Task: estimate the HSE06 result for a Si dopant on a Hf site (Si_Hf) in hafnium(IV) oxide (HfO₂) in Pca2₁ (charge +1, spin 1/2, about C1 symmetry, nucleus: Hf with 7 O at 2.01 to 2.48 Å, 2.48 Å from the atom with the most spin) (remark: the electron may be partly the host's own; the isotropic part lacks core polarization).
Answer: ¹⁷⁷Hf A-tensor eigenvalue of smallest magnitude -3.80 MHz, ¹⁷⁷Hf principal hyperfine coupling constant (middle by magnitude) -4.18 MHz and ¹⁷⁷Hf HFC principal value Aii (greatest in magnitude) -4.33 MHz

Q: What does HSE06 give for Cl on O's site in monoclinic ZrO2 in P21/c (charge +2, spin 1/2, on the O site with 3 Zr at a mean 2.09 Å, about C1 symmetry, nucleus: Zr with 7 O at 2.05 to 2.31 Å, 2.15 Å from the atom with the most spin) (remark: this charge is never the stable one; the isotropic part is numerically unsure by about 3 MHz; the isotropic part lacks core polarization)?
A: The smallest-magnitude principal value of the ⁹¹Zr hyperfine tensor is 9.79 MHz, the intermediate-magnitude principal value of the ⁹¹Zr hyperfine tensor is 10.3 MHz and the ⁹¹Zr principal hyperfine coupling constant of largest magnitude is 11.8 MHz.

Q: What does r2SCAN on r2SCAN+rVV10 geometries give for a surface O atom (bonded to 2 In, and to Hf of the adsorbate; 0.3 Å above the adsorbate-free surface's top heavy atom) beside the adsorbed product of the step HfCl4 → HfCl3* + Cl* on bixbyite In₂O₃ exposing an adsorbate-free (111) plane (0.56 nm⁻² coverage) (remark: the product may have lower forms)?
A: The ground-state partial charge on O from Bader analysis is -1.26 e and the Bader charge of O with the core hole (hole charge included) is -0.79 e.

Task: estimate the RPBE result for a 3-atom Ti cluster on Cu(100) (lowest form found, unreacted with the surface) (remark: the same calculation in r2SCAN+rVV10 missed its lab check).
Answer: energy gain per atom on clustering of isolated adatoms (positive if clustering is favourable) 0.69 eV, binding energy of one atom to the rest of the adsorbed cluster, relative to an isolated adatom (positive if bound) 1.20 eV, formation energy per atom relative to the bulk metal 1.04 eV and per-atom atomisation energy of the adsorbed cluster into gas-phase atoms, leaving the clean slab 3.77 eV

Task: estimate the r2SCAN result for C on As's site next to a vacancy of As in zinc-blende GaAs in F-43m (charge 0).
Answer: Bader charge of one Ga atom 1.6 Å from the defect center 0.79 e, Bader charge of one Ga atom 2.8 Å from the defect center 0.82 e, Bader charge of one Ga atom 2.9 Å from the defect center 0.83 e, Bader charge of one Ga atom 3.0 Å from the defect center 0.43 e, Bader charge of one As atom 3.2 Å from the defect center -0.65 e and Bader charge of one Ga atom 3.5 Å from the defect center 0.59 e

Q: What does transition-state theory on ωB97M-V//r2SCAN+rVV10 give for bis(ethylcyclopentadienyl)ruthenium adsorbed on a full inhibitor layer of trichloro(propyl)silane (bound by Si(nPr)Cl3 + H* → SiC3H7Cl2* + HCl; 2.6 per nm²), less one molecule per cell, on a-Si₃N₄ with 4.3 NH₂/nm² and 4.3 NH/nm² (10 Pa gas pressure, 1.16 nm² cell) (remark: not checked against measurements; one patch of a glass that a learned potential made; the slab has a lower form; with estimated vibrations)?
A: The common logarithm of the fraction of sites occupied by the intact molecule at equilibrium at 250 °C, disregarding reactions is -6.6.

Task: estimate the a collision-limit estimate on PBE0-D3(BJ) with Lindemann falloff result for the gas-phase reaction NbI4 → NbI3 + I (remark: not checked against measurements).
Answer: log10(k_max / s⁻¹) at 300 °C in 100 Pa N₂, with k_max an upper bound on the rate constant -9.0

Q: What does r2SCAN on r2SCAN+rVV10 geometries give for intact adsorbed ClF3 on pristine am-InGaZnO₄ surface (0.86 nm⁻² coverage) (remark: one small patch, and a learned potential made the glass; partly dissociated, with a bond stretched by over 18%; at best metastable, as a reacted form is lower)?
A: The vacuum-level shift upon adsorption (vs. the adsorbate-free surface) is 0.41 eV.